Calculated properties

1. ordered Na0.25Li0.75NiO2 (C2/m, monoclinic): PBE+U volume per atom 9 Å³/atom
2. Nb2Ti3N5 (Immm, orthorhombic): PET-OMat-S (machine-learned potential) volume per atom 10 Å³/atom
3. ordered In0.25Ga0.75Te (P3m1, trigonal), -1.5% [1-100] uniaxial strain: rVV10 volume per atom 33 Å³/atom
4. LaY (P-6m2), at 8 GPa: DFT-PBE volume per atom 29 Å³/atom